Crystal; Space group; Method; Remark; Bulk over shear modulus; Longitudinal sound speed [km/s]; Transverse sound speed [km/s]; Mean sound speed [km/s]; Debye temperature [K]; Minimum lattice thermal conductivity [W/(m K)]
Pd6CuGa2; P42/mnm; r2SCAN; metallic, and in good metals electrons carry most of the heat; 4.04; 4.63; 2.00; 2.26; 277; 0.82